Calculated properties

amorphous InGaZnO4 (cooled at 3 K/ps), O atom (neighbours Ga at 1.85 Å (which has 3 O), In at 2.18 Å (5 O), In at 2.20 Å (6 O); 3.18 Å from the defect) at an O vacancy (charge +1; the missing O was bonded to 1 Ga and 3 Zn; nearest metals Ga at 1.8 Å, Zn at 2.1 Å, Zn at 2.9 Å, Zn at 3.1 Å and Ga at 3.3 Å) | LAK on r2SCAN geometries (remark: a learned potential made the glass; it may ionize in a larger cell; this form is never the stable one in HSE06) | s-projected atomic spin population (PAW sphere): 0.005 electrons | p-projected spin density integrated over the atomic PAW sphere: 0.057 electrons